Computed values

Formula & Space group & System & Theory & Remark & Result \\
\hline
silicon & Fd$\bar{3}$m & positive (interstitial-type) Frank partial with an Ag interstitial, Burgers vector 1/3⟨111⟩, line along ⟨110⟩, fault plane (111), core structure: 5/7 ring, with every atom fourfold, one defect per 15.4 Å of line & r²SCAN & - & shortest bond length of Ag at the dislocation core in the +1 charge state 2.43 Å; Löwdin atomic charge of Ag at the dislocation core (defect charge state +1) 0.70 e; distance from the dislocation core center to the most stable site, q = +1 2.3 Å; excess Voronoi volume of its most stable site in the clean dislocation core, for charge state +1 2.5 % \\
Ag atom dissolved interstitially in amorphous La$_2$Si$_2$O$_7$ & - & charge state +1, ground-state site in each structural model, averaged over models & r²SCAN & this method missed its lab check; a learned potential made the glass & shortest interatomic distance from Ag 2.14 Å \\